We ran PET-OMAD-S (machine-learned potential) on K2MgZnF6 (Fm-3m) and found that its Hill shear modulus is 39.78 GPa, its isotropic Young's modulus in the Voigt–Reuss–Hill (VRH) scheme is 101.3 GPa, its max. Γ phonon freq. (computed cell) is 511.5 1/cm, its ΔE_mix vs. Pm-3m KZnF3 and Pm-3m KMgF3 is 2.437 meV atom⁻¹, its VRH Poisson's ratio is 0.273 and its v_L (polycrystal) is 5.953 km/s.